First-principles data

Ir4Ni3 in I4/mmm
functional: DFT (PBEsol)
remark: doubtful
near-Fermi-level density of states (DOS, window half-width ≈ 0.2 eV): 1.366 states/eV per atom

NiPd4 in I4/mmm
functional: r2SCAN meta-GGA
near-Fermi-level density of states (DOS, window half-width ≈ 0.2 eV): 0.996 states/eV per atom
spin polarisation in the vicinity of the Fermi level: -53.74 %
largest atomic spin magnetic moment: 1.097 μB

CoIr2Zr in P4/mmm, -3.6% biaxial strain in (100), no Poisson relaxation
functional: DFT (PBEsol)
remark: doubtful: the average over energy may be far from the value at the Fermi level itself, and can even change the other way
near-Fermi-level density of states (DOS, window half-width ≈ 0.2 eV): 0.788 states/eV per atom

Nb2TiSi2 in P4/mbm, biaxially strained by -2.25% in the (001) plane
functional: TPSS
near-Fermi-level density of states (DOS, window half-width ≈ 0.2 eV): 0.278 states/eV per atom

NiRhCu3 in Imm2, on the lattice of CoNiCu3
functional: r2SCAN meta-GGA
near-Fermi-level density of states (DOS, window half-width ≈ 0.2 eV): 0.860 states/eV per atom

Ag2CaLi2As2 in R-3m, +1.5% [0001] uniaxial strain
functional: mBEEF
near-Fermi-level density of states (DOS, window half-width ≈ 0.2 eV): 0.095 states/eV per atom
strain energy Es: 1.192 meV atom⁻¹
applied uniaxial stress (σ > 0 for tension): 1.320 GPa

NdNaO2 in R-3m
functional: DFT (PBEsol)
near-Fermi-level density of states (DOS, window half-width ≈ 0.2 eV): 1.083 states/eV per atom
Fermi velocity averaged over the Fermi surface: 0.720 10⁵ m/s
spin polarisation in the vicinity of the Fermi level: 100 %
largest atomic spin magnetic moment: 2.837 μB

Al5NiCu4 in P4/mmm
functional: r²SCAN+rVV10
near-Fermi-level density of states (DOS, window half-width ≈ 0.2 eV): 0.208 states/eV per atom

WNb2Pt in Amm2, on the lattice of WMo2Pt
functional: TPSS
remark: doubtful: a control may not isolate what it is meant to, or may not be quite as described
near-Fermi-level density of states (DOS, window half-width ≈ 0.2 eV): 0.872 states/eV per atom

NiCu3 in P4/mmm
functional: WC
near-Fermi-level density of states (DOS, window half-width ≈ 0.2 eV): 0.577 states/eV per atom
Fermi velocity averaged over the Fermi surface: 4.869 10⁵ m/s

Heusler FeCo2Ge
functional: DFT-LDA
near-Fermi-level density of states (DOS, window half-width ≈ 0.2 eV): 1.423 states/eV per atom
Fermi velocity averaged over the Fermi surface: 1.893 10⁵ m/s
spin polarisation in the vicinity of the Fermi level: -71.47 %
Hill-averaged shear modulus GH: 40.67 GPa
modulus of elasticity (Hill average): 115.2 GPa
stiffness matrix element C11: 233.4 GPa

OsCl2F6 in R-3
functional: r²SCAN+D3(BJ)
remark: doubtful: the average over energy may be far from the value at the Fermi level itself, and can even change the other way
near-Fermi-level density of states (DOS, window half-width ≈ 0.2 eV): 0.792 states/eV per atom

Ru8W in I4/mmm
functional: r2SCAN meta-GGA
near-Fermi-level density of states (DOS, window half-width ≈ 0.2 eV): 1.043 states/eV per atom
Hill-averaged shear modulus GH: 174.5 GPa
modulus of elasticity (Hill average): 445.2 GPa
stiffness matrix element C11: 604.4 GPa
stiffness matrix element C12: 132.6 GPa
stiffness matrix element C13: 255.6 GPa

AlCuCoRu in P4mm, applied [001]–[110] shear of +4.5%
functional: HSE06 hybrid DFT
remark: doubtful: the cells may be in different spin or electronic states, so their differences needn't come from the stated change
near-Fermi-level density of states (DOS, window half-width ≈ 0.2 eV): 0.343 states/eV per atom
spin polarisation in the vicinity of the Fermi level: -42.60 %
largest atomic spin magnetic moment: 1.742 μB

ε-TaN in P-62m, applied [1-100]–[11-20] shear of +3.6%
functional: DFT (PBEsol)
near-Fermi-level density of states (DOS, window half-width ≈ 0.2 eV): 0.103 states/eV per atom
strain energy Es: 7.486 meV atom⁻¹
shearing stress: 5.918 GPa

VW2Se4Te2 in P3m1
functional: DFT (PBEsol)
near-Fermi-level density of states (DOS, window half-width ≈ 0.2 eV): 0.206 states/eV per atom
spin polarisation in the vicinity of the Fermi level: -29.59 %
largest atomic spin magnetic moment: 1.080 μB